{"compound": "amorphous InGaZnO4 quenched at 270 K/ps", "system": "Zn atom (bonded to 4 O; 2.49 Å from the defect) at interstitial H (charge +1; as a hydroxyl; nearest metals Ga at 2.5 Å, Zn at 2.5 Å, Ga at 2.7 Å, Ga at 3.4 Å and In at 3.4 Å)", "method": "r2SCAN meta-GGA", "remark": "not checked against measurements; a learned potential made the glass; without the cell's charged background, about 0.2 eV higher per unit of positive charge; with the core hole its sign may differ", "initial-state zinc 1s core-electron binding energy minus its mean value in the film without defects [eV]": -0.08, "initial-state Zn 1s core-level binding energy shift relative to the same atom in the defect-free structure [eV]": 0.45}